Computed values

hexagonal H1 I1 O1 Sr1 (P63mc) by SevenNet-0 (machine-learned potential) => elastic constant C44 8.29 GPa, Poisson's ratio (Hill average) 0.316, longitudinal speed of sound in a polycrystal 3.451 km/s, transverse speed of sound in a polycrystal 1.789 km/s, elastic Debye temperature 208.3 K
Ba4CuAuSb2 (P4/mmm) by PET-OMat-S (machine-learned potential) => elastic constant C44 11.59 GPa, Poisson's ratio (Hill average) 0.286, longitudinal speed of sound in a polycrystal 2.818 km/s, transverse speed of sound in a polycrystal 1.542 km/s, elastic Debye temperature 155.2 K
Co6Al2BC (R-3m) by PET-OMat-S (machine-learned potential) => elastic constant C44 148.2 GPa, Poisson's ratio (Hill average) 0.266, longitudinal speed of sound in a polycrystal 7.352 km/s, transverse speed of sound in a polycrystal 4.149 km/s, elastic Debye temperature 628.2 K
tetragonal Au4 Cu3 In1 (I4/mmm) by PET-OMAD-S (machine-learned potential) => elastic constant C44 47.59 GPa, Poisson's ratio (Hill average) 0.426, longitudinal speed of sound in a polycrystal 3.372 km/s, transverse speed of sound in a polycrystal 1.211 km/s, elastic Debye temperature 164.9 K